At the r2SCAN+rVV10 level, a slab model of the orthorhombic Pca21 Hf0.5Zr0.5O2 (010) surface (free-standing, 2 cation layers) (polar axis c, Hf and Zr in alternate planes, with 2 H2O taken up on each face per 27 Å² cell) (remark: the same calculation in HSE06 missed its lab check; sensitive to the arrangement of H; the k-mesh can miss a band edge) shows an IE from the bulk valence band edge (two-face mean) of 7.01 eV. At the one-shot HSE06 on r2SCAN+rVV10 orbitals and geometries level, a slab model of the orthorhombic Pca21 ZrO2 (010) surface (free-standing, 6 cation layers) (polar axis c, at -1.5% biaxial strain, bare) (remark: this method missed its lab check; the k-mesh can miss a band edge) shows an IE from the bulk valence band edge (two-face mean) of 8.28 eV. At the one-shot HSE06 on r2SCAN+rVV10 orbitals and geometries level, a free-standing (100) film of 8 cation layers cut from tetragonal (P42/nmc) HfO2 (indexed on a 3.6 × 3.6 × 5.2 Å cell, with 5 H2O taken up on each face per 37 Å² cell) (remark: not checked against measurements; it may have no barrier to the lower form; some molecules are loosely bound and turn easily; sensitive to the arrangement of H; only metastable; the k-mesh can miss a band edge) shows an ionisation energy (mean of both faces) of 6.83 eV, an electron affinity referenced to the mean vacuum level of the two surfaces of 0.68 eV and a calculated E_gap (counting any surface states) of 6.16 eV.